Calculated properties

We ran SevenNet-0 (machine-learned potential) on La₃YO₆ (R3̄) and found that its atomic volume is 17.7 A^3/atom. We ran PET-MAD-S 1.6 (machine-learned potential) on Sn₂C₅Si (P3m1) and found that its Hill-averaged shear modulus G_H is 23.73 GPa, its Young's modulus E in the Hill approximation is 67.72 GPa, its elastic constant C11 is 167.2 GPa, its elastic constant C12 is 154.6 GPa, its elastic constant C13 is 102.3 GPa and its elastic constant C33 is 376.9 GPa.